r2SCAN+rVV10 with HSE06 band edges run on Ag2CdSiSe3S (Cm), Cd vacancy (remark: further charges may be stable) finished: transition level above valence band (0/-2) = 0.31 eV, transition level below conduction band (0/-2) = 1.21 eV
r²SCAN run on Cu2SnS3 (Cc), (110) surface, ending in Cu over S, Cu and S finished: work function = 4.03 eV
r²SCAN run on SnV3 (Pm-3n, #223), (111) facet, top layer half a plane of V, then Sn finished: surface energy = 2.12 J/m2
r2SCAN with HSE06 band edges run on Bi2O5Sr2 (P21/m, #11), interstitial H atom (H_i) finished: unpaired electrons (charge +1) = 0.00, unpaired electrons (charge 0) = 1, unpaired electrons (charge -1) = 0.00
r2SCAN+rVV10 run on Sn4As3 (R-3m), (10-11) surface, ending in As over Sn, Sn, As and Sn finished: tensile surface stress averaged over directions = 0.5 N/m
r²SCAN run on SeSi2TeZr2 (P4mm, #99), (001) facet, top layer Te, then Zr finished: work function = 4.83 eV
r²SCAN run on AlNOZn (Pmc21, #26), (010) facet, top layer O, then Al finished: surface energy = 1.85 J/m2
r2SCAN with HSE06 band edges run on barylite-1O (BaBe2O7Si2), K-on-Ba substitution (KBa), Δμ at the growth limit of lowest defect ΔHf (remark: further charges may be stable) finished: formation energy with Fermi level in mid gap = -0.72 eV
r2SCAN with HSE06 band edges run on Na2O2Pd (Immm, #71), Ca-on-Na substitution (CaNa) (remark: further charges may be stable) finished: zero phonon line (hole capture at charge 0) = 1.93 eV, relaxation energy (hole capture at charge 0) = 0.85 eV, mean phonon energy (hole capture at charge 0) = 54 meV, lower bound on the Huang Rhys factor (hole capture at charge 0) = 15.7, classical barrier to nonradiative capture (hole capture at charge 0) = 0.34 eV, emission peak if radiative (hole capture at charge 0) = 1.08 eV
r2SCAN with HSE06 band edges run on BiO3Y3 (C2/m, #12), Zr-on-Y substitution (ZrY), Wyckoff site 4i, x = 0.13, y = 0, z = 0.9 (remark: further charges may be stable) finished: unpaired electrons (charge +1) = 0.00, unpaired electrons (charge 0) = 1, unpaired electrons (charge -1) = 0.00, unpaired electrons (charge -3) = 0.00
r2SCAN+rVV10 with HSE06 band edges run on AgInTe3Zn (Cm, #8), Zn-on-In antisite (ZnIn) finished: transition level above valence band (0/-1) = 0.03 eV, transition level below conduction band (0/-1) = 0.99 eV
r²SCAN run on TiCuIn (Cmcm), (110) surface, ending in In over Cu finished: surface energy = 1.61 J/m2
r2SCAN with HSE06 band edges run on Li4UO5 (I4/m), Ta on U's site finished: unpaired electrons (charge +1) = 0.00, unpaired electrons (charge 0) = 1, unpaired electrons (charge -1) = 0.00
r²SCAN run on alpha-sodium monouranate, neutral O vacancy defect (VO), O-rich environment, lattice site 4h, frac. coords 0.15 0.82 0.5 finished: unrelaxed formation energy = 4.88 eV, change of net moment = 2 μB
r²SCAN run on BaMo3O10 (barium trimolybdate) (P21/c, #14), neutral Ba vacancy defect (VBa), Ba-rich regime finished: change of net moment = 0.0 μB
HSE06 run on Cu3O16P4Sn (Pm, #6), (010) facet, top layer 2 O, then CuSnP2O4, from the bulk band edges finished: electron affinity = 7.71 eV